{"formula": "F12NiP2", "sg": "#2", "xc": "r2SCAN+U+rVV10", "dNN(P–F) [Å]": 1.55, "dNN(Ni–F) [Å]": 2.01}
{"formula": "BrCs2H", "sg": "#160", "xc": "r2SCAN+rVV10 shifted to the HSE06 gap", "static index of refraction (electronic only)": 1.66, "ε_inf": 2.77, "589 nm refractive index": 1.70, "long-wavelength Δn": 0.015, "589 nm birefringence": 0.018, "Abbe number (νd)": 26}
{"formula": "Ce2N5PSr", "sg": "#140", "xc": "r²SCAN", "conduction-band effective mass parallel to the ab plane [m_0]": 11, "c-axis electron effective mass [m_0]": 8.5}
{"formula": "CoSe4Ti2", "sg": "#12", "xc": "r²SCAN", "rigidity modulus [GPa]": 47.6, "modulus of elasticity in tension [GPa]": 117, "Poisson ratio": 0.23, "ρ_calc [g/cm^3]": 5.88, "bulk modulus of elasticity [GPa]": 70.6, "universal anisotropy index (5G_V/GR + KV/KR − 6)": 0.25}
{"formula": "Au4Si4Sr3", "sg": "#71", "xc": "r²SCAN", "formation enthalpy [eV per atom]": -0.63}
{"formula": "Ga2MnRh", "sg": "#123", "xc": "r²SCAN", "width of the photon-energy range with hyperbolic dispersion [eV]": 0.00, "mean interband ε″ (800–2500 nm)": 21}
{"formula": "IIn2O8Tl", "sg": "#65", "xc": "r2SCAN shifted to the HSE06 gap", "static index of refraction (electronic only)": 2.06, "ε_inf": 4.25, "589 nm refractive index": 2.15, "long-wavelength Δn": 0.157, "589 nm birefringence": 0.180, "direct-transition absorption onset at α = 1 × 10⁴ cm⁻¹ [eV]": 2.65}
{"formula": "Ti2Co2Ir2ZnIn", "sg": "P-4m2", "xc": "r²SCAN", "Zn 3d orbital occupancy per atom": 9.9, "occupied Zn 3d band center relative to the Fermi level [eV]": -7.00, "In 5s orbital occupancy per atom": 1.2, "occupied In 5s band center relative to the Fermi level [eV]": -7.04, "In 5p orbital occupancy per atom": 2.7, "occupied In 5p band center relative to the Fermi level [eV]": -3.68}
{"formula": "Ba2ScPd4Sb3", "sg": "P-4m2", "xc": "r²SCAN", "L* (CIELAB colour)": 71, "CIELAB red-green coordinate a*": -3, "CIELAB b*": 6, "colour coordinate C* (CIELAB)": 7}
{"formula": "BaCuS4Sn2", "sg": "#63", "xc": "r²SCAN", "formation enthalpy [eV per atom]": -0.91}
{"formula": "AmIF", "sg": "P4/nmm", "xc": "r2SCAN+rVV10", "calculated minimum direct band gap [eV]": 1.43, "calculated band gap with SOC [eV]": 0.77}
{"formula": "Pd3V", "sg": "#139", "xc": "r²SCAN", "dNN(V–Pd) [Å]": 2.71, "shortest Pd–Pd bond length [Å]": 2.73}
{"formula": "AuCuTa2", "sg": "#25", "xc": "r²SCAN", "average Bader volume per Ta atom [Å3]": 16.0, "average Bader volume per Cu atom [Å3]": 13.2, "average Bader volume per Au atom [Å3]": 20.0}
{"formula": "ZnNbO3F", "sg": "C2/m", "xc": "r2SCAN shifted to the HSE06 gap", "static index of refraction (electronic only)": 1.89, "ε_inf": 3.58, "589 nm refractive index": 1.93, "long-wavelength Δn": 0.140, "589 nm birefringence": 0.148, "Abbe number (νd)": 35}
{"formula": "Ge4LaPt2Sr", "sg": "#38", "xc": "r²SCAN", "Drude plasma frequency [eV]": 4.41, "root-mean-square Fermi velocity [×10⁵ m/s]": 6.61, "figure of merit ρ0λ [×10⁻¹⁶ Ω m²]": 17.3, "minimum plasma energy ħω_p [eV]": 2.46, "largest intraband plasma frequency [eV]": 5.33, "best-axis ρλ [×10⁻¹⁶ Ω m²]": 11.9}
{"formula": "Pd4SnY", "sg": "#55", "xc": "r²SCAN", "dNN(Pd–Sn) [Å]": 2.63, "dNN(Y–Pd) [Å]": 2.91}
{"formula": "Al4Ge2Y3", "sg": "#12", "xc": "r²SCAN", "ρλ product along the least favorable axis [×10⁻¹⁶ Ω m²]": 31.4}
{"formula": "Ag2AuF", "sg": "#123", "xc": "r²SCAN", "unscreened Drude plasma energy [eV]": 5.52, "lowest bare plasma energy over all polarisations [eV]": 2.86, "threshold photon energy ħω_ib for interband absorption [eV]": 0.61, "solar absorptance of an opaque sample [%]": 40, "visible transmittance T_vis at a film thickness of 10 nm [%]": 55, "width of the photon-energy range with hyperbolic dispersion [eV]": 1.30}
{"formula": "CeI6Sc", "sg": "#162", "xc": "HSE06", "calculated bandgap energy [eV]": 2.40}
{"formula": "DyPt4In", "sg": "F-43m", "xc": "r²SCAN", "R(450 nm) [%]": 53, "R(550 nm) [%]": 60, "R(633 nm) [%]": 54, "R(650 nm) [%]": 54}
{"formula": "Au3Cr", "sg": "#221", "xc": "r²SCAN", "density of states at the Fermi level with spin-orbit coupling [per eV per atom]": 0.35}
{"formula": "Ti2NbMn", "sg": "P4/mmm", "xc": "r²SCAN", "mean Bader charge on titanium atoms [e]": 1.03, "mean Bader charge on niobium atoms [e]": -0.61, "mean Bader charge on manganese atoms [e]": -1.45}
{"formula": "Hf3NbPd2", "sg": "#123", "xc": "r²SCAN", "formation enthalpy [eV per atom]": -0.41}
{"formula": "Ag3Sc3ZrTe8", "sg": "R-3m", "xc": "r2SCAN+rVV10", "valence-band separation Ev1 − Ev2 [eV]": 0.00}